First-principles data

transition-state theory on r2SCAN+rVV10 (no better than guessing on published processes) predicts that the initial uptake of bis(ethylcyclopentadienyl)ruthenium after the inhibitor hexamethyldisilazane (100 Pa; a full layer wherever it stays) on Cu(111) (bare) versus SiOCH, represented by methylated amorphous SiO2 with 2.8 Si–CH3 and 1.4 OH per nm² (precursor partial pressure 10 Pa) (remark: this method missed its lab check on sticking probabilities; first steps on ideal surfaces, not a film's selectivity; one patch of a glass that a learned potential made; the limits are for a further step that takes 1 s or no time; the slab may have a lower form; this approach missed its lab check on selectivity; uptake on Cu(111) may be too high) has a lower limit of log10 of the uptake rate on Cu(111) over that on SiOCH (150 °C) of 27.3 and a upper limit of log10 of the uptake rate on Cu(111) over that on SiOCH (150 °C) of 29.7.